Computed values

## fluorinated rutile SnO2(110), with 9.3 F per nm², reaction Sn(OCH3)* + 3 F* → Sn vacancy + SnF3(OCH3)(g) at a top Sn atom (originally bonded to 5 O and 1 F), 1.29 nm² cell
HSE06-D3(BJ)//r²SCAN+rVV10 results
remark: not checked against measurements; a state may be metastable; sensitive to the slab's thickness
energy to desorb the etch product: 5.76 eV

## α-AlF<sub>3</sub>(01-12) at its fivefold-coordinated site, reaction Al(CO)2* + 3 F* → Al vacancy + AlF3(CO)2(g) at a top Al atom (originally bonded to 5 F), A = 1.92 nm² per surface cell
RPBE//r²SCAN+rVV10 results
remark: not checked against measurements; a state may be metastable
energy to desorb the etch product: 0.55 eV